Calculated properties

orthorhombic Rb2SiAs2 in Ibam, no. 72; r2SCAN; optical dielectric constant 5.48
monoclinic SrSc2Se4 in P2/m, no. 10; r2SCAN; optical dielectric constant 6.51